Simulation summary

Formula; Space group; Method; Result
TiNbMn3Fe; Cmc21; DFT (LDA); "density 8.318 g/cm3; average nearest-neighbor distance 2.412 Å; lattice constant a 4.580 Å; length of lattice vector b 8.244 Å; unit cell dimension c 7.644 Å; mean interatomic distance between iron and its 6 nearest neighbouring atoms 2.367 Å"
Ta2AsPO10; C2, no. 5; DFT-r2SCAN; "density 5.690 g/cm3; average nearest-neighbor distance 1.697 Å; lattice constant a 7.588 Å; length of lattice vector b 7.435 Å; unit cell dimension c 7.469 Å; cell angle beta (conventional cell) 119.6 °"